First-principles data

We ran r2SCAN+rVV10 on Co₄NbV₃ (space group I4/mmm, tetragonal) and found that its cell volume per atom is 12.0 Å³ per atom.
When BeCdSeTe (space group Pmm2, orthorhombic) (uniaxial [001] strain of +1.5%, laterally clamped) is calculated with PBEsol0, the theoretical band gap is 2.33 eV.
We ran DFT (r2SCAN) on Cd₃PBrI₂ (space group Pm, monoclinic) (uniaxially strained by +0.75% along [010]) and found that its energy relative to the unstrained structure is 0.219 meV atom⁻¹ and its σ_uniaxial (tensile > 0) is 0.258 GPa.
When SrGeP2 (space group I-42d) is calculated with evGW0@r2SCAN, the theoretical band gap is 1.52 eV.
We ran hybrid DFT (HSE06) on TiNb₂CN₂ (space group P3m1, trigonal) and found that its cell volume per atom is 10.6 Å³ per atom.
When CsIn3Br4 (space group Cmmm) (on the lattice of TlIn3Br4) is calculated with DFT (r2SCAN), the lowest ω_opt(Γ) (< 0 if imaginary) is -55.20 1/cm, the mean electronic dielectric constant ε_∞ is 4.833 and the direction-averaged n(0) is 2.199.
We ran DFT (PBEsol) on Co₆Zn₃Si₂Ge (space group Cmmm, orthorhombic) ((001) biaxial strain, ε = -1%) and found that its lowest ω_opt(Γ) (< 0 if imaginary) is 138.5 1/cm.
We ran rVV10 on InBrCl2 (space group P1) and found that its cell volume per atom is 28.5 Å³ per atom.
When ordered Sc₀.₂₅In₀.₂₅Al₀.₅N (space group I-4, tetragonal) is calculated with DFT (r2SCAN) (remark: doubtful), the directional harmonic mean hole mass ⟨1/m_h*⟩⁻¹ is 1.580 mₑ.
We ran optB88-vdW on MgGaAlO₄ (space group Imma, orthorhombic) (remark: doubtful: it includes the strain energy of another functional's geometry) and found that its E_f is -2.80 eV atom⁻¹.
When Mg₂PtAg (space group Pmmm, orthorhombic) is calculated with DFT (PBEsol), the lowest ω_opt(Γ) (< 0 if imaginary) is 91.27 1/cm.
We ran SG4 on Sc₃Pd₂Ni (space group P4/mmm, tetragonal) and found that its cell volume per atom is 16.8 Å³ per atom.